Computed values

Calculations on one impact of a neutral 8 eV He atom on bare W(100) surface (incident along the normal, on a line that passes 1.87 Å from W at the top and 0.60 Å from W 1.5 Å below the top, slab at 0 K, depths below the host's highest atom, negative above it) with r²SCAN molecular dynamics (remark: one trajectory, not a mean) yield a change in potential energy ΔU at t = 0.7 fs of 0.07 eV, a change in potential energy ΔU at t = 4 fs of 0.25 eV, a change in potential energy ΔU at t = 7.4 fs of 0.68 eV, a change in potential energy ΔU at t = 10.9 fs of 1.57 eV, a change in potential energy ΔU at t = 14.8 fs of 3.15 eV and a change in potential energy ΔU at t = 20.7 fs of 6.48 eV.
Calculations on one impact of a neutral 25 eV H atom on monolayer hexagonal BN (h-BN), freestanding (incident along the normal, on a line that passes 0.71 Å from B at the top and 0.73 Å from N at the top, slab at 0 K, depths below the host's highest atom, negative above it) with r²SCAN molecular dynamics (remark: one trajectory, not a mean) yield a change in potential energy ΔU at t = 0.1 fs of -0.04 eV, a change in potential energy ΔU at t = 1 fs of 0.01 eV, a change in potential energy ΔU at t = 2 fs of 0.46 eV, a change in potential energy ΔU at t = 2.9 fs of 2.35 eV, a change in potential energy ΔU at t = 3.8 fs of 10.50 eV and a change in potential energy ΔU at t = 3.9 fs of 12.27 eV.
Calculations on the recoil ejection of F from the surface of initially clean Al(100) with 6.3 F atoms added per nm² (kick along the outward normal to the F atom, which has 1 F-Al bond to the surface and is outermost, 1.27 nm² cell at 0 K, one trajectory after a recoil of 8.199 eV) with r²SCAN molecular dynamics yield a change in potential energy ΔU at t = 6.16 fs of 1.84 eV, a change in potential energy ΔU at t = 13.51 fs of 3.81 eV, a change in potential energy ΔU at t = 21.03 fs of 5.04 eV, a change in potential energy ΔU at t = 32.28 fs of 6.13 eV, a change in potential energy ΔU at t = 45.99 fs of 6.55 eV and a change in potential energy ΔU at t = 58.79 fs of 6.53 eV.
Calculations on the recoil ejection of Cl from the surface of initially clean Mo(100) with 20.2 Cl atoms added per nm² (kick along the outward normal to the Cl atom, which has 1 Cl-Mo bond to the surface and lies 2.27 Å below the highest atom, 0.79 nm² cell at 0 K, one trajectory after a recoil of 5.484 eV) with r²SCAN molecular dynamics yield a change in potential energy ΔU at t = 80.87 fs of 2.70 eV, a change in potential energy ΔU at t = 96.6 fs of 2.95 eV, a change in potential energy ΔU at t = 113.69 fs of 3.11 eV, a change in potential energy ΔU at t = 132.02 fs of 3.41 eV and a change in potential energy ΔU at t = 151.3 fs of 3.59 eV.
Calculations on the recoil ejection of Br from the surface of aminated monoclinic HfO2(001), with 3.8 bridging NH2 and 3.8 bridging OH per nm², then modified (NH2 replaced by Br: 2.8 per nm²) (kick along the outward normal to the Br atom, which has 2 Br-Hf bonds to the surface and lies 0.15 Å below the highest atom, 1.06 nm² cell at 0 K, one trajectory after a recoil of 5.984 eV) with r²SCAN molecular dynamics yield a change in potential energy ΔU at t = 14.8 fs of 0.56 eV, a change in potential energy ΔU at t = 28.3 fs of 1.25 eV, a change in potential energy ΔU at t = 43.3 fs of 1.82 eV, a change in potential energy ΔU at t = 61.3 fs of 2.34 eV, a change in potential energy ΔU at t = 79.3 fs of 2.82 eV and a change in potential energy ΔU at t = 98.8 fs of 3.29 eV.
With r²SCAN molecular dynamics, we obtain for one impact of a neutral 50 eV Ar atom on clean MgO(100) surface (incident along the normal, aimed at a point 0.1 Å from the highest atom, which is O, on a line that passes 0.09 Å from O at the top and 0.10 Å from Mg 2.1 Å below the top, slab at 0 K, depths below the host's highest atom, negative above it) (remark: one trajectory, not a mean) a change in potential energy ΔU at t = 362.2 fs of 12.42 eV.
With r²SCAN molecular dynamics, we obtain for one impact of a neutral 5 eV Cl atom on initially bare Si(100), with buckled dimers (p(2×2)), after adding 13.5 F per nm² (incident along the normal, aimed at a point 0.1 Å from the highest Si atom, on a line that passes 1.30 Å from F 0.8 Å above the top and 1.50 Å from F 0.6 Å above the top, slab at 0 K, depths below the host's highest atom, negative above it) (remark: one trajectory, not a mean) a change in potential energy ΔU at t = 1.3 fs of -0.18 eV, a change in potential energy ΔU at t = 13.2 fs of -0.15 eV, a change in potential energy ΔU at t = 25.1 fs of 0.41 eV, a change in potential energy ΔU at t = 42.4 fs of 1.44 eV, a change in potential energy ΔU at t = 44.7 fs of 1.49 eV and a change in potential energy ΔU at t = 74.3 fs of 2.63 eV.
With r²SCAN molecular dynamics, we obtain for one impact of a neutral 15 eV Ar atom on WS₂ monolayer (incident along the normal, aimed at a point 0.1 Å from the highest atom, which is S, on a line that passes 0.10 Å from S at the top and 1.73 Å from W 1.6 Å below the top, slab at 0 K, depths below the host's highest atom, negative above it) (remark: one trajectory, not a mean) a change in potential energy ΔU at t = 1.3 fs of -0.01 eV, a change in potential energy ΔU at t = 8.9 fs of 0.10 eV, a change in potential energy ΔU at t = 16.7 fs of 1.11 eV, a change in potential energy ΔU at t = 25.1 fs of 5.58 eV, a change in potential energy ΔU at t = 29.4 fs of 7.77 eV and a change in potential energy ΔU at t = 58.5 fs of 8.99 eV.
Calculations on the recoil ejection of RuCl from the surface of initially clean Ru(0001) with 1.3 Cl atoms added per nm² (kick along the outward normal to the group fragment of 1 Ru and 1 Cl as a whole with ligands that it shared with its neighbours, which has 9 Ru-Ru and 2 Cl-Ru bonds to the surface and whose Ru lies 1.95 Å below the highest atom, 0.76 nm² cell at 0 K, one trajectory after a recoil of 8.844 eV) with r²SCAN molecular dynamics yield a change in potential energy ΔU at t = 169.09 fs of 7.65 eV and a change in potential energy ΔU at t = 245 fs of 7.91 eV.
Calculations on one impact of a neutral 25 eV Ne atom on amorphous SiO₂ with 1.4 free OH groups per nm² (incident along the normal, on a line that passes 0.34 Å from O 0.6 Å below the top and 1.46 Å from Si 1.2 Å below the top, slab at 0 K, depths below the host's highest atom, negative above it) with r²SCAN molecular dynamics (remark: the total energy wasn't well conserved; one trajectory, not a mean; a learned potential made the glass) yield a change in potential energy ΔU at t = 0.8 fs of 0.01 eV, a change in potential energy ΔU at t = 5.1 fs of 0.31 eV, a change in potential energy ΔU at t = 9.4 fs of 4.16 eV, a change in potential energy ΔU at t = 13.6 fs of 11.56 eV, a change in potential energy ΔU at t = 16.9 fs of 6.44 eV and a change in potential energy ΔU at t = 29.6 fs of 11.27 eV.
Calculations on one impact of a neutral 35 eV Ar atom on rearranged form of amorphous Al2O3 with F (incident along the normal, aimed at a point 0.1 Å from the middle of the widest gap between the top atoms, on a line that passes 0.39 Å from Al 1.4 Å below the top and 1.55 Å from O 0.9 Å below the top, slab at 0 K, depths below the host's highest atom, negative above it) with r²SCAN molecular dynamics (remark: one trajectory, not a mean; a learned potential made the glass) yield a change in potential energy ΔU at t = 64.6 fs of 19.05 eV, a change in potential energy ΔU at t = 107 fs of 19.37 eV, a change in potential energy ΔU at t = 147.3 fs of 17.46 eV, a change in potential energy ΔU at t = 168.3 fs of 16.21 eV, a change in potential energy ΔU at t = 207.4 fs of 14.84 eV and a change in potential energy ΔU at t = 248.7 fs of 13.19 eV.
With r²SCAN molecular dynamics, we obtain for the recoil ejection of O from the surface of reconstructed clean β-Ga₂O₃(010) (kick 25° from the outward normal at a random open azimuth to the O atom, which has 2 O-Ga bonds to the surface and is outermost, 1.37 nm² cell at 0 K, one trajectory after a recoil of 9.37 eV) a change in potential energy ΔU at t = 73.08 fs of 6.76 eV.